Simulation summary

* (001) surface of Sn-containing Si at +2% strain and a relative H chemical potential of −0.48 eV: our DFT code (r²SCAN) surface energy 0.812 J/m², clearing potential -1.07 eV, mean surface stress 0.442 N/m, distance to a phase boundary 0.28 eV
* (001) surface of Sn-containing Ge at +3% strain and a relative Cl chemical potential of −0.02 eV: VASP (PBE) surface energy 0.179 J/m², mean surface stress -0.365 N/m, distance to a phase boundary 0.65 eV, segregation energy -0.158 eV
* (001) surface of Ge-containing Si at −1.5% strain and a relative As chemical potential of −0.13 eV: r²SCAN surface energy 0.513 J/m², clearing potential -0.979 eV, mean surface stress 1.83 N/m, distance to a phase boundary 0.85 eV, segregation energy -0.000114 eV